First-principles data

TlNa2Br5 (No. 63); r2SCAN+rVV10; energy separation ΔE to the next valence band 0.36 eV
TaTlO3 (No. 163); r2SCAN+rVV10; energy separation ΔE to the next valence band 0.22 eV
ZrLa3K3Se8 (No. 166); r2SCAN+rVV10; energy separation ΔE to the next valence band 0.00 eV
C12H16CdK2N12O16 (No. 12); r2SCAN+rVV10; energy separation ΔE to the next valence band 0.01 eV
BiBaKO4 (No. 107); r²SCAN; energy separation ΔE to the next valence band 0.07 eV
In2LaKBr6 (No. 146); r2SCAN+rVV10; energy separation ΔE to the next valence band 0.20 eV
Sr4Sn4O11 (Pm); r²SCAN; energy separation ΔE to the next valence band 2.11 eV
vacancy-ordered double perovskite cesium tin(IV) iodide; r2SCAN+rVV10; energy separation ΔE to the next valence band 0.00 eV
RbBeScTe3 (Cmcm); r2SCAN+rVV10; energy separation ΔE to the next valence band 0.20 eV
MgCa2P2 (No. 36); r²SCAN; energy separation ΔE to the next valence band 0.00 eV
NaLiHgSe2 (C2/m); r2SCAN+rVV10; energy separation ΔE to the next valence band 0.21 eV
C15H22O (No. 4); r2SCAN+rVV10; energy separation ΔE to the next valence band 0.00 eV